DFT results

Compound	Symmetry	Method	Calculated band gap [eV]
ScZrTiB6	P6mm	r²SCAN	0.0
Nb2Ba4O9	P321, no. 150	HSE06	5.2
Sn2CuIrHf2	P-4m2, no. 115	r²SCAN	0.2
Sn2Na2S3	Cm, no. 8	DD-r2SCANH with spin-orbit coupling	2.3